We ran RPBE on rescaled r2SCAN geometries on a suspended 0.42 nm diameter [110]-oriented nanowire of molybdenum (#229) (4 atoms per unit cell, T = 300 K, transport along the wire axis) (remark: not checked against measurements) and found that its conductance in the ballistic limit is 4.01 G₀, its Sharvin conductance per unit area is 2.18 ×10¹⁵ S/m², its bulk-normalized ballistic conductance per area is 1.87 and its ratio of electrical conductivity to that of the bulk for a common constant relaxation time is 1.61.
We ran r²SCAN on an O vacancy complexed with NH near the m-HfO2(001)/a-SiO2 heterointerface (z = 0.7 Å into m-HfO2, with z = 0 at interface 1) (remark: one site in one model; a metastable level in HSE06; the passivant doesn't stay bonded at the defect; the same calculation in HSE06 missed its lab check) and found that its (-1/-2) charge transition level above the VBM of monoclinic HfO2 is 3.82 eV.
We ran GGA-PBEsol on beryllium selenide (#216) (under (111)[1-10] shear, all other stress components relaxed) and found that its Cauchy shear stress at 42% shear strain is 9.32 GPa.
When an interstitial As atom in 4H-carborundum (4H, q = +5, without phonon-carrier scattering, isotropic average) is calculated with PBEsol (partly with r2SCAN force constants) + T-matrix and Boltzmann transport (remark: the same calculation in r2SCAN missed its lab check on dopants that give free carriers; the defect's scattering is probably a little low; from a small supercell, whose images affect the defect strongly), the n_defect for a 10% reduction in κL at 300 K is 2.9e+18 per cm³ and the n_defect for a 50% reduction in κL at 300 K is 4.3e+19 per cm³.
We ran LAK with a full core hole on r2SCAN geometries on an O atom (neighbours Ga at 1.85 Å (which has 4 O), Ga at 1.87 Å (4 O), Ga at 1.92 Å (4 O); 3.99 Å from the defect) at an O vacancy (charge +2; the missing O was bonded to 2 Ga and 1 Zn; nearest metals Ga at 2.1 Å, Zn at 2.1 Å, Ga at 2.5 Å, Zn at 2.8 Å and Ga at 3.1 Å) in amorphous GaZnO_x (Ga/Zn = 2/1) (1 eV broadening, energies calibrated against the measured ZnO peak) (remark: such values missed their lab check; a learned potential made the glass; includes a lasting rearrangement of the glass) and found that its rising-edge energy at 0.25 Mb in the O K-edge absorption spectrum is 532.87 eV, its normalized first moment of the O K-edge XAS spectrum over 528–548 eV is 539.00 eV, its photon energy of the 1st of 2 absorption maxima at the oxygen K edge is 535.9 eV and its O K-edge absorption peak energy (2nd of 2 peaks) is 543.8 eV.
When an O vacancy near the interface of amorphous La2O3 on amorphous SiO2 (1.2 Å into the amorphous SiO2 from interface 1, total charge 0, reaction: Si-Si + a free H atom → Si• + H-Si, or a bridge of H) is calculated with HSE06 + transition-state theory with a kT/h prefactor (remark: one path at one site in one model; not checked against measurements), the log10 of the backward rate constant in s⁻¹, including ZPE correction, at 125 °C is -0.9 and the log10 of the backward rate constant in s⁻¹, including ZPE correction, at 400 °C is 5.0.
When the surface step AlH(CH3)2(ads) → AlH(CH3)(ads) + CH3(ads) on Al-terminated θ-CuAl2(001) with a preadsorbed hfac coverage of 2.2 nm⁻² (1.83 nm² cell, hfac: hexafluoroacetylacetonate) is calculated with rev-vdW-DF2 (remark: counts from the reactant's rearranged layer; the search may have missed a lower arrangement of the layer), the length of the breaking Al-C bond in the transition state is 2.74 angstrom, the modulus of the imaginary harmonic frequency of the transition structure on a rigid slab is 37 cm^-1 and the zero-point energy contribution to the forward activation barrier is 0.00 eV.
When an ordered monolayer of the carboxylic acid C9H18O2 (R-COOH → RCOO* + ½ H2, R = octyl) on bare Ti(0001) (4.49 molecules per nm², 1 per cell) is calculated with rev-vdW-DF2 (remark: this kind of calculation missed its lab check; r2SCAN+rVV10's magnetism here may be an artefact; such tilts were far too large; a carboxylate has bent over, and binds through its carbon too; without spin, though the layer may be magnetic), the tilt angle of the tails relative to the surface normal is 39 °.